DFT results

r2SCAN meta-GGA run on monoclinic Ga₃Au₈Ca₃ [C2/m] (remark: metallic, and in good metals electrons carry most of the heat) finished: bulk-to-shear modulus ratio = 3.43, compressional wave velocity = 3.29 km/s, speed of sound (transverse waves) = 1.51 km/s, average speed of sound = 1.70 km/s, Debye characteristic temperature = 186 K, κL,min = 0.47 W/mK